At the r2SCAN level, BaLa2PdO5 (P4/mbm) shows a κL along the highest-κ direction at 300 K (r2SCAN, BTE) of 2.59 W m⁻¹ K⁻¹.

According to r2SCAN, CdCu2S3SeSn (Cm, no. 8) (temperature: 300) has a κL along the highest-κ direction at 300 K (r2SCAN, BTE) of 5.86 W m⁻¹ K⁻¹, a κL (avg., isotopically pure, 300 K, r2SCAN-BTE) of 5.49 W m⁻¹ K⁻¹, a four-phonon contribution to the total scattering rate of heat-carrying phonons at 300 K (BTE, r2SCAN) of 18.4 %, a cutoff MFP giving half of the total lattice thermal conductivity at 300 K by the BTE with the r2SCAN meta-GGA of 179.1 nm, a κph,a (300 K, r2SCAN BTE) of 5.85 W m⁻¹ K⁻¹ and a κL along b at 300 K (r2SCAN, phonon BTE) of 5.60 W m⁻¹ K⁻¹.

According to r2SCAN, AlNOZn (Pmc21, no. 26) has a κL along the highest-κ direction at 300 K (r2SCAN, BTE) of 29.00 W m⁻¹ K⁻¹ and a r2SCAN gain in phonon thermal conductivity at 300 K with all elements monoisotopic of 3.83 %.

At the r²SCAN+rVV10 level, chalcopyrite P2SiZn (I-42d, no. 122) shows a κL along the highest-κ direction at 300 K (r2SCAN, BTE) of 28.83 W m⁻¹ K⁻¹.

At the r2SCAN level, Sr3CaO4 (I4/mmm) shows a κL along the highest-κ direction at 300 K (r2SCAN, BTE) of 6.68 W m⁻¹ K⁻¹.

According to r2SCAN, open-framework Si (Si24) has a κL along the highest-κ direction at 300 K (r2SCAN, BTE) of 92.00 W m⁻¹ K⁻¹.

At the r2SCAN level, Hf3O8Sn (P1, no. 1) (temperature: 300, grain: 20) shows a κL along the highest-κ direction at 300 K (r2SCAN, BTE) of 7.67 W m⁻¹ K⁻¹, a κL (avg., isotopically pure, 300 K, r2SCAN-BTE) of 6.91 W m⁻¹ K⁻¹, a four-phonon contribution to the total scattering rate of heat-carrying phonons at 300 K (BTE, r2SCAN) of 4.5 %, a cutoff MFP giving half of the total lattice thermal conductivity at 300 K by the BTE with the r2SCAN meta-GGA of 44.4 nm, a κph,a (300 K, r2SCAN BTE) of 7.41 W m⁻¹ K⁻¹ and a κL along b at 300 K (r2SCAN, phonon BTE) of 7.39 W m⁻¹ K⁻¹.

At the r2SCAN level, Ba2WO5 (Pnma) shows a κL along the highest-κ direction at 300 K (r2SCAN, BTE) of 2.27 W m⁻¹ K⁻¹.

At the r2SCAN level, BaRh2Si9 (C2/c, no. 15) shows a κL along the highest-κ direction at 300 K (r2SCAN, BTE) of 7.22 W m⁻¹ K⁻¹.

According to r2SCAN, Ca3UO6 (R-3) has a κL along the highest-κ direction at 300 K (r2SCAN, BTE) of 6.29 W m⁻¹ K⁻¹.

At the r2SCAN level, AlInSb2 (P-4m2, no. 115) shows a κL along the highest-κ direction at 300 K (r2SCAN, BTE) of 18.45 W m⁻¹ K⁻¹.

According to r2SCAN, Cs2HfS3 (Cmcm) has a κL along the highest-κ direction at 300 K (r2SCAN, BTE) of 1.15 W m⁻¹ K⁻¹.

At the r2SCAN level, Ga2MgN4Si (I-42m, no. 121) shows a κL along the highest-κ direction at 300 K (r2SCAN, BTE) of 88.92 W m⁻¹ K⁻¹.

According to r2SCAN, GePtS (Pca21, no. 29) has a κL along the highest-κ direction at 300 K (r2SCAN, BTE) of 25.28 W m⁻¹ K⁻¹.

According to r2SCAN, cubic MgO2 has a κL along the highest-κ direction at 300 K (r2SCAN, BTE) of 39.42 W m⁻¹ K⁻¹ and a r2SCAN gain in phonon thermal conductivity at 300 K with all elements monoisotopic of 6.45 %.

According to r2SCAN, AlSbO4 (Cmmm) has a κL along the highest-κ direction at 300 K (r2SCAN, BTE) of 57.97 W m⁻¹ K⁻¹ and a r2SCAN gain in phonon thermal conductivity at 300 K with all elements monoisotopic of 1.05 %.